Simulation summary

At the r²SCAN molecular dynamics level, a recoiling Si atom in Si2N2O (sinoite structure, axes c < b < a, bonded to 3 N and 1 O, 200-atom cell at 0 K, kicked about 3° off [001], 12° from pointing at a bonded neighbour, on a line that passes 0.2 Å from the Si atom 4.8 Å ahead) shows a largest single-atom E_kin excluding the struck atom, following a recoil of 11.9 eV of 5.2 eV, a largest single-atom E_kin excluding the struck atom, following a recoil of 17.2 eV of 8.1 eV, a largest single-atom E_kin excluding the struck atom, following a recoil of 20.6 eV of 10.0 eV, a largest single-atom E_kin excluding the struck atom, following a recoil of 22.6 eV of 11.3 eV and a largest single-atom E_kin excluding the struck atom, following a recoil of 24.8 eV of 12.6 eV.

At the r²SCAN molecular dynamics level, a recoiling N atom in GaN (P63mc) (wurtzite structure, bonded to 4 Ga, 192-atom cell at 0 K, kicked along [-1 0.57 0.43 0.55], 33° from pointing at a bonded neighbour, on a line that passes 1.1 Å from the Ga atom 1.6 Å ahead) shows a largest single-atom E_kin excluding the struck atom, following a recoil of 11.9 eV of 1.7 eV, a largest single-atom E_kin excluding the struck atom, following a recoil of 14.3 eV of 1.9 eV, a largest single-atom E_kin excluding the struck atom, following a recoil of 15.7 eV of 2.1 eV and a largest single-atom E_kin excluding the struck atom, following a recoil of 17.2 eV of 2.2 eV.

At the r²SCAN molecular dynamics level, a knocked-on tellurium atom in Sb2Te3 (tetradymite structure, 6 bonded Sb neighbours, 140-atom simulation cell, 0 K, lattice from r2SCAN+rVV10, PKA velocity along [0.61 -1 0.39 -0.08], misaligned 37° from the nearest bond direction, straight-line closest approach 1.6 Å to the Te atom 4.0 Å downstream) shows a largest single-atom E_kin excluding the struck atom, following a recoil of 6.91 eV of 1.2 eV, a largest single-atom E_kin excluding the struck atom, following a recoil of 9.95 eV of 1.8 eV, a largest single-atom E_kin excluding the struck atom, following a recoil of 11.9 eV of 2.1 eV, a largest single-atom E_kin excluding the struck atom, following a recoil of 14.3 eV of 2.4 eV, a largest single-atom E_kin excluding the struck atom, following a recoil of 17.2 eV of 2.8 eV and a largest single-atom E_kin excluding the struck atom, following a recoil of 18.8 eV of 3.1 eV.

According to r²SCAN molecular dynamics, a recoiling B atom in BN (hexagonal BN structure, bonded to 3 N, 192-atom cell at 0 K, at r2SCAN+rVV10's lattice, kicked along [-0.46 -0.54 1 -0.4], 46° from pointing at a bonded neighbour, on a line that passes 1.0 Å from the N atom 1.0 Å ahead) has a largest single-atom E_kin excluding the struck atom, following a recoil of 11.9 eV of 1.3 eV, a largest single-atom E_kin excluding the struck atom, following a recoil of 14.3 eV of 1.4 eV, a largest single-atom E_kin excluding the struck atom, following a recoil of 17.2 eV of 2.2 eV, a largest single-atom E_kin excluding the struck atom, following a recoil of 20.6 eV of 1.6 eV, a largest single-atom E_kin excluding the struck atom, following a recoil of 22.6 eV of 1.7 eV and a largest single-atom E_kin excluding the struck atom, following a recoil of 24.8 eV of 1.3 eV.

At the r²SCAN molecular dynamics level, a knocked-on aluminum atom in AlSb (F-43m) ([-1 1 0.2] knock-on in a 144-atom cell at 0 K, 4-fold coordinated by Sb, launched 43° from the vector to a bonded neighbour, initial line of flight passing 0.6 Å from the Al atom 4.3 Å ahead) shows a largest single-atom E_kin excluding the struck atom, following a recoil of 6.91 eV of 2.1 eV, a largest single-atom E_kin excluding the struck atom, following a recoil of 8.29 eV of 0.8 eV, a largest single-atom E_kin excluding the struck atom, following a recoil of 9.09 eV of 0.7 eV and a largest single-atom E_kin excluding the struck atom, following a recoil of 9.95 eV of 0.8 eV.